Calculated properties

According to RPBE on rescaled r²SCAN geometries (VASP), the Au vacancy at the (111) coherent twin boundary in gold (Au) in Fm3̄m, No. 225 (remark: not checked against measurements) has a segregation energy (on the site nearest the fault plane, negative if bound) of 0.029 eV and a segregation energy (on the lowest site near the fault, negative if bound) of 0.014 eV.
According to HSE06 on r²SCAN geometries, Br on S's site at the intrinsic stacking fault on (111) in ZnS in F-43m (charge +1) (remark: not checked against measurements) has a segregation energy (on the site nearest the fault plane, negative if bound, from the side of the polar fault on which the guest's energy is lower) of 0.007 eV and a segregation energy (on the lowest site near the fault, negative if bound, from the side of the polar fault on which the guest's energy is lower) of -0.010 eV.
At the PBEsol on r²SCAN geometries level, Ge_Pt at the (111) intrinsic stacking fault in platinum (Pt) in Fm3̄m, No. 225 (remark: not checked against measurements) shows a segregation energy (on the site nearest the fault plane, negative if bound) of -0.076 eV.
At the r²SCAN (VASP) level, antimony on a gallium site at a coherent twin boundary (CTB) on (111) in gallium phosphide (GaP) in F4̄3m, No. 216 (a rotation twin, charge 0) (remark: not checked against measurements) shows a segregation energy (on the site nearest the fault plane, negative if bound) of -0.067 eV, a segregation energy (on the lowest site near the fault, negative if bound) of -0.207 eV and a change in the fault energy per 1% of sites (of the Ga sites, estimated for a dilute random solution) of -2.5 mJ/m².
According to r²SCAN, Zn solute atom at an Ti lattice site near the I2 SF on (0001) of titanium (Ti) in P6₃/mmc, No. 194 (remark: not checked against measurements; this method probably overstates the magnetism) has a segregation energy (on the site nearest the fault plane, negative if bound) of -0.203 eV.
According to HSE06 on r²SCAN geometries (VASP), H occupying an interstitial site at a (3,1)-type single Shockley fault lying in the (0001) plane of silicon carbide (SiC) in P6₃mc, No. 186 (4H polytype, Zhdanov numbers counted towards the Si face, charge +1) (remark: not checked against measurements; a relaxation didn't converge; uncertain by about 0.005 eV from the potential step across the fault) has a segregation energy (on the lowest site near the fault's middle, negative if bound, from the side of the polar fault on which the guest's energy is lower) of 0.006 eV.
According to BEEF-vdW on rescaled rev-vdW-DF2 geometries, substitutional Ru at the Si site 2.1 Å below the Sc-terminated ScSi(010) surface (axes c < a < b) (remark: the same calculation in rev-vdW-DF2 missed its lab check on pure metals; run without spin, though it may be magnetic; reference state: run without spin, though it may be magnetic) has a segregation energy (from the like site 5.4 Å deep, negative if this site is favored) of -0.17 eV.
At the r²SCAN+rVV10 on rescaled rev-vdW-DF2 geometries level, Si on one Ti site 2.2 Å below the TiN(100) surface (remark: the same calculation in rev-vdW-DF2 missed its lab check on pure metals; run without spin, though it may be magnetic; reference state: run without spin, though it may be magnetic) shows a segregation energy (from the like site 4.2 Å deep, negative if this site is favored) of 0.13 eV.
At the PBEsol on r²SCAN geometries level, Mn on Re's site at the I2 stacking fault on (0001) in Re in P63/mmc (remark: not checked against measurements; this method finds another magnetic state) shows a segregation energy (on the site nearest the fault plane, negative if bound) of -0.070 eV.
According to PBEsol on rescaled r²SCAN geometries (VASP), He interstitial at the (111) CTB in indium phosphide (InP) in F4̄3m, No. 216 (a rotation twin, charge 0) (remark: not checked against measurements) has a segregation energy (on the lowest site in the fault, negative if bound) of -0.168 eV.